We ran DFT (r2SCAN) on Tc5ZnGa3Si6 [P-1] and found that its mass per unit volume is 7.77 g cm⁻³ and its E_coh is 5.12 eV atom⁻¹.
When Br1 Cl2 Rb1 Sc1 [Cmcm] is calculated with DFT-PBE, the mass per unit volume is 3.08 g cm⁻³, the ΔE vs. competing phases is 24 meV/atom, the E_coh is 3.70 eV atom⁻¹ and the N(EF) is 0.44 per eV per atom.
We ran DFT (r2SCAN) on Os2 Re1 Sn3 Zr3 [P-62m] and found that its mass per unit volume is 11.57 g cm⁻³, its ΔE vs. competing phases is 69 meV/atom, its E_coh is 5.94 eV atom⁻¹ and its N(EF) is 0.41 per eV per atom.
Measurements on SbSeBr (Pnma) find a density of 5.57 g/cm³ (298 K, X-ray). When SbSeBr [P3m1] is calculated with r²SCAN+rVV10, the mass per unit volume is 5.21 g cm⁻³, the ΔE vs. competing phases is 44 meV/atom and the E_coh is 2.78 eV atom⁻¹.
We ran DFT (r2SCAN) on H1 Li1 Pd1 [P4/mmm] and found that its mass per unit volume is 6.34 g cm⁻³, its ΔE vs. competing phases is -6 meV/atom, its E_coh is 3.09 eV atom⁻¹ and its N(EF) is 0.17 per eV per atom.
We ran r²SCAN+D4 on Au2 Li1 P1 S4 [I222] and found that its mass per unit volume is 4.88 g cm⁻³ and its ΔE vs. competing phases is 104 meV/atom.
When BaIn4P [Cmmm] is calculated with DFT (r2SCAN), the mass per unit volume is 6.04 g cm⁻³, the ΔE vs. competing phases is 196 meV/atom, the E_coh is 2.85 eV atom⁻¹ and the N(EF) is 0.39 per eV per atom.
We ran r²SCAN+rVV10 on Au2 Mg1 Se4 Sn1 [I-4] and found that its mass per unit volume is 6.66 g cm⁻³, its E_coh is 3.36 eV atom⁻¹ and its N(EF) is 0.005 per eV per atom.